Calculated properties

orthorhombic AgAu<sub>3</sub>Cs<sub>4</sub> [Pmm2, No. 25], substitutional Cu impurity at the Ag site (CuAg), site fraction 1/4 by r2SCAN+rVV10 (remark: doubtful: it includes the strain energy of another functional's geometry) -> ΔE<sub>sub</sub> 0.6 eV
GeSb<sub>4</sub>SnTe<sub>8</sub>, substitutional As impurity at the Te site (AsTe) (site 1 of 4) in a sheet, site fraction 1/16 by PET-OMat-S (machine-learned potential) -> ΔE<sub>sub</sub> 0.7 eV
Ca2Zn2In [P4/mbm], Al substituting for In, 1 in 6 by PET-OMat-S (machine-learned potential) -> ΔE<sub>sub</sub> 0.6 eV
orthorhombic Ba<sub>2</sub>GaPt<sub>3</sub> [Pmm2, No. 25], substitutional Ge impurity at the Ga site (GeGa), site fraction 1/4 by r²SCAN -> ΔE<sub>sub</sub> 0.0 eV
WSi4C5 [P3m1], Ga substituting for Si (site 2 of 4), 1 in 16 by SevenNet-l3i5 (machine-learned potential) -> ΔE<sub>sub</sub> 1.8 eV
monoclinic Na<sub>5</sub>NpO<sub>6</sub> [C2/m, No. 12], substitutional F impurity at the O site (FO) (site 1 of 2), site fraction 1/18 by r²SCAN -> ΔE<sub>sub</sub> -2.6 eV
triclinic AlAsGa<sub>5</sub>P<sub>5</sub> [P1, No. 1], substitutional Si impurity at the P site (SiP) (site 5 of 5), site fraction 1/10 by PBEsol (remark: doubtful: it relaxed to a cell whose proportions differ from the given one's by over 8%) -> ΔE<sub>sub</sub> 1.4 eV
tetragonal AuCuIn<sub>2</sub>Te<sub>4</sub> [I-42m, No. 121], substitutional Hg impurity at the Au site (HgAu), site fraction 1/5 by mBEEF (remark: doubtful: it includes the strain energy of another functional's geometry) -> ΔE<sub>sub</sub> 0.3 eV
rhombohedral HInK [R-3m, No. 166], substitutional Sr impurity at the K site (SrK), site fraction 1/8 by PET-MAD-S 1.6 (machine-learned potential) -> ΔE<sub>sub</sub> -0.3 eV
hexagonal PPdSr [P6<sub>3</sub>/mmc, No. 194], substitutional S impurity at the P site (SP), site fraction 1/8 by PET-MAD-S 1.6 (machine-learned potential) -> ΔE<sub>sub</sub> -0.9 eV
trigonal ordered In<sub>0.5</sub>Ga<sub>0.5</sub>Se [P3m1, No. 156], substitutional Br impurity at the Se site (BrSe) (site 4 of 4), site fraction 1/16 by LDA (remark: doubtful: it includes the strain energy of another functional's geometry) -> ΔE<sub>sub</sub> 0.2 eV
D019 Ti3In [P63/mmc], Nb substituting for In, 1 in 6 by vdW-DF (remark: doubtful: it includes the strain energy of another functional's geometry) -> ΔE<sub>sub</sub> 0.7 eV
beta-Mn-type Al<sub>2</sub>CMo<sub>3</sub>, substitutional P impurity at the C site (PC), site fraction 1/4 by r²SCAN -> ΔE<sub>sub</sub> 0.0 eV
tetragonal Ga<sub>2</sub>PtZr<sub>2</sub> [P4/mbm, No. 127], substitutional Nb impurity at the Zr site (NbZr), site fraction 1/12 by r²SCAN (remark: doubtful: it includes the strain energy of another functional's geometry) -> ΔE<sub>sub</sub> 1.1 eV
Pd2TlSe3 [P-3m1], Cd substituting for Tl, 1 in 6 by r²SCAN -> ΔE<sub>sub</sub> 0.3 eV
SrLa2Ag2Al7 [C2/m], Pb substituting for Ag, 1 in 6 by r2SCAN+SOC (remark: doubtful: it includes the strain energy of another functional's geometry) -> ΔE<sub>sub</sub> 0.8 eV